Computed values

Within HSEsol, CsNbI4Cl2 (C2/m) is found to have a magnetic moment of 0.00 μB/atom.

Within r²SCAN, KTaWO6 (Cm, monoclinic) is found to have a magnetic moment of 0.00 μB/atom.

Within PBE0, RaHfF6 (P3m1, trigonal) is found to have a magnetic moment of 0.00 μB/atom.

Tl5BiO4 (P1, triclinic) was studied in r²SCAN, where its magnetic moment equals 0.00 μB/atom.

oxyapatite (Ca10O(PO4)6) was studied in r²SCAN, where its magnetic moment equals 0.00 μB/atom.

LuAgOSe (Ibca) was studied in r²SCAN+rVV10, where its magnetic moment equals 0.00 μB/atom.

Within HSE, Sr2ZnWO6 (C2/m) is found to have a magnetic moment of 0.00 μB/atom.

Within r²SCAN, Ba2InO3Cl (P4/nmm, tetragonal) is found to have a magnetic moment of 0.00 μB/atom.

Li3Y2Sb3 (R-3m, rhombohedral) was studied in GGA-PBE, where its magnetic moment equals 0.00 μB/atom.

Within r²SCAN, Cr2MoTe6 (P3m1, trigonal) is found to have a magnetic moment of 0.00 μB/atom.

AuMoO2F4 (P-1) was studied in r²SCAN, where its magnetic moment equals 0.00 μB/atom.

Within optB86b-vdW, PbSnBr4 (Pmn2_1, orthorhombic) is found to have a magnetic moment of 0.00 μB/atom.